Calculated properties

| compound | system | method | remark | result |
|---|---|---|---|---|
| H/4H-SiC(000-1) at a coverage of one H on every surface C site | etch step (*Si)3CH + HF(g) → (*Si)3CF + H2(g) (HF replacing H), 0.98 nm² supercell | r2SCAN+rVV10 | not checked against measurements; on the hexagonally stacked one of this polytype's two terraces | energy change on adsorption of the intact reactant (negative if bound) -0.21 eV; overall reaction energy (isolated reactants to isolated products) 1.38 eV; adsorbed product complex energy with respect to the isolated reactants 1.33 eV; desorption energy of the gas-phase product 0.05 eV |
| α-quartz silicon dioxide | complex of C incorporated on the O sublattice and interstitial Cu, net magnetization 1 μB (q = -2), 0 μB (q = -3), metastable geometry for q = -2 | hybrid DFT (HSE06) | one charge is never the lowest (negative U); an unsure charge correction | ΔQ (-2/-3) 1.85 amu^½ Å; largest atom displacement on changing charge state, -2/-3 0.11 Å |
| bare RuO2(110) surface | ordered monolayer of the carboxylic acid C13H26O2 (R-COOH → RCOO* + H*, R = dodecyl, H* on a surface anion), molecules packed at 5.1 per nm², 2 to a cell | BEEF-vdW on rev-vdW-DF2 geometries | not checked against measurements; r2SCAN+rVV10's magnetism here may be an artefact | φ (uncoated substrate) 5.78 eV |
| near-interfacial Cl_i defect in an a-Al2O3/a-InGaZnO4 stack | in amorphous InGaZnO4, 0.9 Å from interface 1, coordinated by 1 Ga and 1 Zn in charge state +1 and by 1 Ga and 1 Zn in charge state -1 | HISS | one site in one model; a metastable level in HSE06; includes a wider rearrangement of the stack; involves a charge at which the stack's own anions bond to each other; the defect moves or rebonds away from this site; the same calculation in HSE06 missed its lab check | trap energy ET − EV for the +1/0 transition, with respect to the a-InGaZnO4 valence band 2.13 eV |